Simulation summary

formula	space group	system	theory	remark	result	measured
Th3P4-type La3Se4	-	-	GGA-PBEsol	-	bulk modulus 74 GPa	-
Hf2Ta2C3	#166	-	DFT-LDA	-	shear modulus 180 GPa; Young's modulus 441 GPa	-
kesterite Ag2ZnSnTe4	-	-	r2SCAN+rVV10 for the defects, against the other code's G0W0 band edges	-	p-type doping limit above G0W0's valence-band top 0.31 eV; n-type doping limit below G0W0's conduction-band bottom -0.08 eV	-
Ga2V3O8	#15	-	Boltzmann equation in the hybrid HSE06	-	share of the lattice thermal conductivity that is tunnelling between modes at 300 K by the Boltzmann equation in HSE06 2.12 %; mean width of the phonons, as a share of their frequency, in HSE06 at 300 K 1.0 %	-
zinc-blende gallium phosphide	#216	-	G₀W₀@r2SCAN	-	electrons' onset of fast impact ionisation by G0W0 5.98 eV; computed band gap by G0W0, as the ionisation rates use it 2.40 eV; holes' onset of fast impact ionisation by G0W0 5.5 eV; lifetime of electrons 15 eV above the conduction bottom by G0W0 0.51 fs	band gap 2.24 eV (sphalerite, 298 K)
Ba3ZnAl4	Pmmn	-	r2SCAN, for the best-conducting or the mean polarisation	above a zero of ε1 at 0.65 eV that is too damped to count	energy of the lowest plasmon for the best-conducting or the mean polarisation 10.05 eV	-
Cr3BO6	#62	-	r²SCAN	-	free path beyond which half of the heat is carried at 300 K by the Boltzmann equation in r2SCAN 137.2 nm; share of the heat-carrying phonons' scattering that is by four-phonon collisions at 300 K by the Boltzmann equation in r2SCAN 2.0 %	-
chalcopyrite zinc silicon arsenide	#122	temperature: 300, grain: 20, mass of: Zn, mass: 24.3	Boltzmann equation in r2SCAN+rVV10, with Zn's mass set to 24.3	-	mean lattice thermal conductivity at 300 K by the Boltzmann equation in r2SCAN, with one element's mass changed 52.73 W/(m K); lattice thermal conductivity in its best direction at 300 K by the Boltzmann equation in r2SCAN, with one element's mass changed 53.39 W/(m K); lattice thermal conductivity in its worst direction at 300 K by the Boltzmann equation in r2SCAN, with one element's mass changed 51.39 W/(m K); ratio of the best direction's lattice thermal conductivity to the worst's at 300 K by the Boltzmann equation in r2SCAN, with one element's mass changed 1.04; mean lattice thermal conductivity with one isotope of each element at 300 K by the Boltzmann equation in r2SCAN, with one element's mass changed 53.33 W/(m K); mean width of the phonons, as a share of their frequency, at 300 K by the Boltzmann equation in r2SCAN, with one element's mass changed 0.40 %	-
GaAl3O6	#148	-	r²SCAN	-	net moment 0.0 μB/atom	-
Tm2CdGe2	P4/mbm	(301) surface	r²SCAN	-	surface energy 1.2 J/m2	-
Ca3Sn2O7	#36	-	r²SCAN	-	bulk modulus 147 GPa	-
Sc4SnS2	#62	spin-restricted	r²SCAN	-	energy of formation -1.4 eV/atom	-
HoIrSi2	Cmcm	-	r2SCAN, for the best-conducting or the mean polarisation	above a zero of ε1 at 3.22 eV that is too damped to count	energy of the lowest plasmon for the best-conducting or the mean polarisation 18.67 eV	-
Sr3Bi2Te2S4	#166	-	r2SCAN+rVV10	-	volume 29 Å³/atom	-
CaAu2In	P63/mmc	-	G₀W₀@r2SCAN	-	lifetime of electrons at 2 eV by G0W0 8.5 fs; inelastic mean free path of electrons at 2 eV by G0W0 6.4 nm; inelastic mean free path of electrons at 5 eV by G0W0 1.1 nm; lifetime of holes at 2 eV by G0W0 6.5 fs; inelastic mean free path of holes at 2 eV by G0W0 5.8 nm	-
Y9In3O2	P-3m1	-	r²SCAN	-	bulk modulus 72 GPa	-